Calculations on a Ge-on-Hf substitution in hafnon (hafnium silicate) (total spin moment of 1 μB in the +1 charge state and 0 μB in the 0 charge state) with DD-r2SCAN + one-dimensional multiphonon theory with HSE06 coupling (remark: the carrier moves to other atoms on the way, and a lower barrier may exist; other routes probably dominate; such values missed their lab check badly, and real capture can be far faster) yield a direct multiphonon capture cross-section at 300 K (hole capture at charge 0) of 1.5e-17 cm².

Calculations on the aqueous conversion of [Zr(C6H5O3)(OH)(H2O)4]²⁺ (pentagonal bipyramidal, singlet, ligand bound by 1 carbonyl O and 1 phenolic O) to [Zr(C6H5O3)(OH)(H2O)5]²⁺ (dodecahedral, singlet, ligand bound by 1 carbonyl O and 1 phenolic O) (balanced by liquid water; ligand, in any protonation state: maltolate) with ωB97M-V/SMD//B3LYP-D4 with 12 explicit outer waters and a learned potential's vibrations (remark: not checked against measurements; unsure by about 10 kJ/mol) yield a standard Gibbs energy change at 25 °C of 13.0 kJ/mol.

With r2SCAN, we obtain for a Si-on-Ga substitution next to a Zn-on-Ga substitution in 3C-gallium phosphide (charge 0, Cs symmetry, local vibrational mode: the 2nd highest of 3) a harmonic wavenumber of 452 cm-1, a harmonic wavenumber (64-site cell, one k-point) of 452 cm-1 and a harmonic wavenumber (³⁰Si in place of ²⁸Si at the defect's Si) of 444 cm-1.

Calculations on a Ru-on-Al substitution in wurtzite aluminum nitride (orientation-averaged, defect charge -2, spin moment 3 μ_B, concentration 1·10²⁰ cm⁻³, neglecting scattering by free electrons and holes) with PBEsol (partly with r2SCAN force constants) + T-matrix and Boltzmann transport (remark: the same calculation in r2SCAN missed its lab check on dopants that give free carriers; the defect's scattering is probably a little low; leaves out scattering by the defect's spin or reorientation) yield a lattice thermal conductivity at 200 K of 127 W/(m K), a lattice thermal conductivity at 400 K of 80.5 W/(m K) and a lattice thermal conductivity at 600 K of 60.9 W/(m K).

With r2SCAN+rVV10, we obtain for a Si atom (in C4H12N2Si; bonded to 2 N, and to 2 Ir of the surface) of reacted SiH2(NMe2)2 (split into C4H12N2Si (on Ir) and 2 × H (on Ir)) on bare (111)-oriented iridium surface (θ = 0.98 nm⁻²) (remark: other products may be lower) a shortest bond length Si-N of 1.72 Å, a longest bond length Si-N of 1.82 Å, a shortest bond length Si-Ir (to the surface) of 2.30 Å, a longest bond length Si-Ir (to the surface) of 2.31 Å and a height above the adsorbate-free surface's top heavy atom of 1.9 Å.

Calculations on a Co-on-Ir substitution in orthorhombic iridium monosilicide (Pnma, No. 62) (chemical-potential range limited by precipitation of the pure elements or by vacancies forming spontaneously, without other compounds as competing phases) with optB86b-vdW on r2SCAN geometries (remark: not checked against measurements) yield a solution energy (Ir-rich, Co from bulk Co) of 0.35 eV and a solution energy (Si-rich, Co from bulk Co) of -0.94 eV.

Calculations on SF6(ads) on surface-fluorinated wurtzite-structure ZnO(10-10) with 11.9 F per 100 Å² (intact molecule, surface coverage 0.75 nm^-2) with r2SCAN+rVV10 (remark: not checked against measurements; the surface is metastable, as it has a lower form) yield an adsorption energy (negative if bound) of -0.37 eV.

Calculations on the band of the rock of NH2 bonded to two Mo (mixed with the twist of NH2 bonded to two Mo; the higher in wavenumber of 2 such; one mode per cell) at the reacting site after the step NH3 → NH2* + H* (NH3 dissociates at a bond to H) on θ_O = 0.5 ML on Mo(110), threefold hollow sites, (2×1) (cell area 1.1 nm²) with PBEsol (remark: such values missed their lab check in r2SCAN+rVV10; the product may have lower forms) yield a harmonic wavenumber of 701 cm-1.

Calculations on ZrO2 in the monoclinic P21/c phase (in-plane lattice fixed to the polar phase's (101) plane at +3% biaxial strain, most stable orientation of this phase) with HSE06 on r2SCAN+rVV10 geometries (remark: not checked against measurements) yield an energy relative to the polar Pca21 film of -62.2 meV per formula unit.

With ωB97M-V/SMD//B3LYP-D4, we obtain for H3PO4-induced splitting of SiF3-OSi(OH)3 (SiO2 model cluster) at its Si–O bond under aqueous conditions (no further explicit waters, etchant at 1 mol/L, associative path) (remark: this method missed its lab check; the change with temperature is unreliable) a Gibbs energy barrier at 80 °C (largest rise from the reactants or any minimum reached first) of 66.7 kJ/mol, a log10 of the Eyring rate per bond in s⁻¹ (80 °C, 1 mol/L of etchant) of 3.0, a Gibbs energy barrier at 160 °C (largest rise from the reactants or any minimum reached first) of 81.8 kJ/mol and a log10 of the Eyring rate per bond in s⁻¹ (160 °C, 1 mol/L of etchant) of 3.1.

With r2SCAN, we obtain for a Ga atom (bonded to 4 O; 3.91 Å from the defect) at interstitial H (charge -1; as a hydroxyl; nearest metals Ga at 2.5 Å, Ga at 2.7 Å, Ga at 3.1 Å, Ga at 3.3 Å and Ga at 3.3 Å) in amorphous oxide of Ga and Zn in the atomic ratio 2:1 (remark: such values missed their lab check; a learned potential made the glass; metals trap two of the electrons; includes a lasting rearrangement of the glass) a quadrupole coupling C_Q of ⁷¹Ga of -13.4 MHz and a field-gradient asymmetry η of 0.28.

With HSE06 on r2SCAN geometries, we obtain for an O atom (bonded to 2 In and 2 Ga; to 3 Ga without the defect; 2.54 Å from the defect) at interstitial H (charge -1; as a hydroxyl; nearest metals Ga at 2.3 Å, Zn at 2.5 Å, In at 2.6 Å, Ga at 3.1 Å and In at 3.1 Å) in amorphous phase of In-Ga-Zn-O with 2:3:1 cation stoichiometry (remark: such values missed their lab check; a learned potential made the glass; metals trap two of the electrons, and in HSE06 such forms are almost never as stable as charge +1; includes a lasting rearrangement of the glass) a quadrupole coupling C_Q of ¹⁷O of 2.54 MHz.